DFT results

compound, case, method, remark, result
bare (110)-oriented molybdenum surface, "B atom (bonded to 3 H, and to 3 Mo of the surface) of intact adsorbed BH3, areal coverage of 0.89 per square nanometer", PBEsol ΔSCF on r2SCAN+rVV10 geometries, "its lab check passed, but had no case like this", BE(B 1s) relative to the Fermi edge with single-line experimental calibration 188.63 eV
Si(100)-(2×1) with the dangling bond of every dimer atom saturated by one Cl, "B atom (in BH3; bonded to 3 H, and to 2 Si of the surface) of reacted BH3 (inserted into a surface Si-Si bond), areal coverage of 0.85 per square nanometer", HSE06 ΔSCF on r2SCAN+rVV10 geometries, "its lab check passed, but had no case like this; other products may be lower", "B 1s binding energy (referenced to the vacuum level of the adsorbate-free surface, calibrated to one measured line) 193.64 eV"
Si0.5Ge0.5(100)-(2×1):H with one H per dimer atom, "B atom (bonded to 4 H, and to Si of the surface) of intact adsorbed BH3, areal coverage of 0.82 per square nanometer", r2SCAN ΔSCF on r2SCAN+rVV10 geometries, "its lab check passed, but had no case like this; one random arrangement of the alloy", "B 1s binding energy (referenced to the vacuum level of the adsorbate-free surface, calibrated to one measured line) 192.98 eV"